crystal & symmetry & system & theory & remark & result \\
\hline
2H-molybdenum disulfide & - & conduction electrons & PBEsol on HSE06 bands with spin–orbit coupling & The mobility isn't shown to be converged with the carriers' mesh of wavevectors & drift mobility μa along a at T = 300 K 200 cm²/Vs; 300 K charge-carrier drift mobility parallel to the c-axis 14 cm²/Vs \\
1T-hafnium diselenide & P-3m1 & hole carriers & PBEsol on HSE06 bands with spin–orbit coupling & - & drift mobility μa along a at T = 300 K 110 cm²/Vs; 300 K charge-carrier drift mobility parallel to the c-axis 40 cm²/Vs \\
zinc-blende beryllium selenide & F-43m & hole carriers & PBEsol on HSE06 bands with spin–orbit coupling & - & drift mobility μd at T = 300 K 260 cm²/Vs; weighted mobility (T = 300 K) 220 cm²/Vs; diffusion coefficient D at 300 K 6.7 cm²/s; momentum relaxation time at 300 K 84 fs; acoustic phonon contribution to resistivity (to the nearest 5%) 25; conductivity mass (300 K) 0.57 m_0 \\
MgZnSe2 & P-4m2 & holes & PBEsol on HSE06 bands with spin–orbit coupling & - & drift mobility μd at T = 300 K 34 cm²/Vs; weighted mobility (T = 300 K) 50 cm²/Vs; diffusion coefficient D at 300 K 0.88 cm²/s; momentum relaxation time at 300 K 19 fs; acoustic phonon contribution to resistivity (to the nearest 5%) 10; conductivity mass (300 K) 0.96 m_0 \\
rocksaline MgMoN2 & - & conduction electrons & PBEsol on HSE06 bands with spin–orbit coupling & - & drift mobility μa along a at T = 300 K 260 cm²/Vs; 300 K charge-carrier drift mobility parallel to the c-axis 0.056 cm²/Vs \\
InS & Pnnm & electrons & PBEsol on HSE06 bands & - & drift mobility μd at T = 300 K 100 cm²/Vs; weighted mobility (T = 300 K) 55 cm²/Vs; diffusion coefficient D at 300 K 2.6 cm²/s; momentum relaxation time at 300 K 22 fs; acoustic phonon contribution to resistivity (to the nearest 5%) 10; conductivity mass (300 K) 0.39 m_0 \\
InAlN2 & Pmc2_1 & hole carriers & PBEsol on HSE06 bands with spin–orbit coupling & - & drift mobility μa along a at T = 300 K 94 cm²/Vs; drift mobility along the b axis at 300 K 17 cm²/Vs; 300 K charge-carrier drift mobility parallel to the c-axis 17 cm²/Vs \\
Li2TaNbO6 & R3 & hole carriers & PBEsol on HSE06 bands with spin–orbit coupling & The conductivity mass isn't shown to be converged with the carriers' mesh of wavevectors; Along at least one direction, the mobility isn't converged & drift mobility μd at T = 300 K 6.3 cm²/Vs; weighted mobility (T = 300 K) 33 cm²/Vs; diffusion coefficient D at 300 K 0.16 cm²/s; momentum relaxation time at 300 K 9.6 fs; conductivity mass (300 K) 2.7 m_0; DOS effective mass including valley degeneracy at 300 K 3.0 m_0 \\
AgAlTe2 & I-42d & holes & PBEsol on HSE06 bands with spin–orbit coupling & - & drift mobility μd at T = 300 K 240 cm²/Vs; weighted mobility (T = 300 K) 87 cm²/Vs; diffusion coefficient D at 300 K 6.2 cm²/s; momentum relaxation time at 300 K 69 fs; acoustic phonon contribution to resistivity (to the nearest 5%) 5; conductivity mass (300 K) 0.52 m_0 \\
B4C & Cm & holes & PBEsol on HSE06 bands & Along at least one direction, the mobility isn't converged; The power factor isn't converged with the carriers' mesh of wavevectors & drift mobility μd at T = 300 K 550 cm²/Vs; weighted mobility (T = 300 K) 270 cm²/Vs; diffusion coefficient D at 300 K 14 cm²/s; momentum relaxation time at 300 K 170 fs; conductivity mass (300 K) 0.56 m_0; DOS effective mass including valley degeneracy at 300 K 0.63 m_0 \\
zinc-blende cadmium sulfide & - & hole carriers & PBEsol on HSE06 bands with spin–orbit coupling & The power factor isn't converged with the carriers' mesh of wavevectors & drift mobility μd at T = 300 K 33 cm²/Vs; weighted mobility (T = 300 K) 68 cm²/Vs; diffusion coefficient D at 300 K 0.85 cm²/s; momentum relaxation time at 300 K 19 fs; acoustic phonon contribution to resistivity (to the nearest 5%) 10; conductivity mass (300 K) 1.0 m_0 \\
ilmenite-type magnesium titanate & - & conduction electrons & PBEsol on HSE06 bands & At their thermal speed the carriers would travel less than 0.5 nm between collisions, so transport in bands, which the calculation assumes, doesn't hold & drift mobility μd at T = 300 K 2.0 cm²/Vs; weighted mobility (T = 300 K) 140 cm²/Vs; diffusion coefficient D at 300 K 0.052 cm²/s; momentum relaxation time at 300 K 5.2 fs; acoustic phonon contribution to resistivity (to the nearest 5%) 10; conductivity mass (300 K) 4.6 m_0 \\